First-principles data

Formula	Symmetry	System	Theory	Remark	Surface energy [J/m^2]
In9Cu4Nd11	Cmmm, No. 65	(120)-oriented surface	r²SCAN	-	1.07
V3Cr2B6	Cmmm	(111) surface, no spin	r²SCAN	-	3.01
Cu2SrBaO4	P4/mmm, No. 123	(113)-oriented surface	r²SCAN	-	0.95
D022 Al3Ta	-	(101)-oriented surface	r²SCAN	-	2.04
Ni2Mn	Cmmm, No. 65	(010)-oriented surface	r²SCAN	-	2.27
BiSnLa	Cmcm, No. 63	(021)-oriented surface	r²SCAN	-	0.73
HgAg2GeSe4	I-42m, No. 121	(101)-oriented surface	r²SCAN	-	0.25
CrIn3O6	Ia-3, No. 206	(111)-oriented surface	r²SCAN	-	1.10
Au2Ta	P6/mmm, No. 191	(21-31)-oriented surface	r²SCAN	-	1.87
HgGeS	P21/m, No. 11	(100)-oriented surface	r2SCAN+rVV10	perhaps lowered by a distortion	0.26
Ga6Fe6Sc	Immm, No. 71	(101)-oriented surface	r²SCAN	-	1.72
OsGe	P213	(111) surface	r²SCAN	may be polar	1.89
SiSeS	P21/c, No. 14	(100)-oriented surface	r2SCAN+rVV10	-	0.12
Ru2ThGe2	I4/mmm, No. 139	(001)-oriented surface	r²SCAN	-	1.34
Ga11Fe4Mn9	Cmmm, No. 65	(210)-oriented surface	r²SCAN	-	1.33
CuZrSiAs	P4/nmm, No. 129	(112)-oriented surface	r²SCAN	-	1.40
GaCuHf	P63mc, No. 186	(10-12)-oriented surface	r²SCAN	-	1.92
KCsTe3	Cmc21, No. 36	(001)-oriented surface, alternative termination	r²SCAN	-	0.24
ScMo2O6	P42/mnm	(211) surface	r²SCAN	-	1.14
Al2Fe6B	Fm-3m, No. 225	(111)-oriented surface	r²SCAN	-	2.02
Pt2CaSi	P6222, No. 180	(11-20)-oriented surface	r²SCAN	-	1.37
Nb2SbO6F	Imma, No. 74	(112)-oriented surface	r²SCAN	perhaps lowered by a distortion	0.23
CoMn2Ge	I-4m2, No. 119	(100)-oriented surface	r²SCAN	-	1.79
C12N2Br2F8	P21/c, No. 14	(110)-oriented surface	r2SCAN+D4	-	0.13
Y4Al4O11	P1	(001) surface	r²SCAN	may be polar	1.79
Ti2Cr2LaCa3O12	P1, No. 1	(001)-oriented surface	r²SCAN	-	1.32
LaAg2GaGe	P4/nmm	(001) surface	r²SCAN	-	1.10
TaAgF6	P42/mcm, No. 132	(110)-oriented surface	r2SCAN+rVV10	-	0.31
Ba2CaWO6	I4/m	(112) surface	r²SCAN	-	1.14
TiAlLiO4	P4322, No. 95	(001)-oriented surface	r²SCAN	may be polar	1.47
Ga5Ag6	Cm, No. 8	(112)-oriented surface	r²SCAN	-	0.61
FeSbTe	P21/c, No. 14	(11-1)-oriented surface	r²SCAN	-	0.73